ωB97M-V/C-PCM//B3LYP-D4 run on the aqueous cleavage of the Si-H bond of Si(SiH3)3-H (a cluster model of silicon) by F⁻, no further explicit waters, etchant at 1 mol/L, associative path (remark: this method missed its lab check; rough, as its top isn't a saddle; with so few waters the barrier may be far off) finished: Gibbs energy of activation at 25 °C taken as the largest increase from the reactants or any preceding minimum = 97.0 kJ/mol, per-bond log10 TST rate (rate in s⁻¹) for 1 M etchant at T = 25 °C = -4.2
ωB97X-D3(BJ) run on the reactant complex of the gas-phase addition MoO2(acac)2 + CH3OH → MoO(CH3O)(acac)2(OH), singlet; acac: acetylacetonate finished: hydrogen–oxygen distance for the bond that the reaction cleaves = 0.97 Å, hydrogen-oxygen bond order from Mayer analysis for the bond that the reaction breaks = 0.96, Mo–O distance (bond formed in the reaction) = 4.07 Å, Mayer bond order (MBO) of the Mo–O bond created during the reaction = 0.00, H–O distance (bond formed in the reaction) = 1.96 Å, Mayer bond order (MBO) of the H–O bond created during the reaction = 0.04